{"formula": "O₈SnV₃", "sg": "No. 1", "xc": "PBEsol+U", "static dielectric constant": 26.1}
{"formula": "Ca(SCN)₂·2H₂O", "sg": "No. 62", "xc": "r²SCAN and r²SCAN+rVV10", "static dielectric constant": 6.2}
{"formula": "AuPb₄Rb₃", "sg": "No. 59", "xc": "r²SCAN", "static dielectric constant": 15.5}
{"formula": "Br₄STl₆", "sg": "No. 128", "xc": "r²SCAN and r²SCAN+rVV10", "static dielectric constant": 19.9}
{"formula": "C₄H₁₀Cl₂FeN₂", "sg": "No. 15", "xc": "r²SCAN+rVV10 and HSE06", "static dielectric constant": 4.0}
{"formula": "betaII-Li₂O₄SiZn", "xc": "r²SCAN", "static dielectric constant": 6.2}
{"formula": "Zn3BeSe4", "sg": "P-43m", "xc": "r²SCAN", "static dielectric constant": 9.1}
{"formula": "SnBS3", "sg": "P21/c", "xc": "r²SCAN and r²SCAN+rVV10", "static dielectric constant": 18.6}
{"formula": "EuO₈RbS₂", "sg": "No. 15", "xc": "r²SCAN and HSE06", "static dielectric constant": 8.6}
{"formula": "Ba3PdSn2O9", "sg": "P-3m1", "xc": "r²SCAN", "static dielectric constant": 20.5}
{"formula": "GeO₅Sr₃", "sg": "No. 108", "xc": "r²SCAN", "static dielectric constant": 21.2}
{"formula": "Br₂Hg₃Te₂", "sg": "No. 199", "xc": "r²SCAN and r²SCAN+rVV10", "static dielectric constant": 18.4}
{"formula": "Ba2TiS4", "sg": "Pnma", "xc": "r²SCAN and r²SCAN+rVV10", "static dielectric constant": 15.1}
{"formula": "AlFeO₃", "sg": "No. 148", "xc": "r²SCAN+U and HSE06", "static dielectric constant": 14.6}
{"formula": "BiAuS2", "sg": "R-3m", "xc": "r²SCAN and r²SCAN+rVV10", "static dielectric constant": 28.2}
{"formula": "Ga₂Te₅", "sg": "No. 87", "xc": "r²SCAN and r²SCAN+rVV10", "static dielectric constant": 21.9}